First-principles data

At the RPBE on r2SCAN geometries level, the recoil ejection of Al from the surface of bare Al(100) (kick along the outward normal to the Al atom, which has 12 Al-Al bonds to the surface and lies 2.03 Å below the highest atom, 1.27 nm² cell at 0 K) (remark: the same calculation in r2SCAN missed its lab check on differences between elements' cohesive energies; not converged with the k-mesh) shows a frozen-geometry removal energy E_rem of neutral Al of 4.17 eV.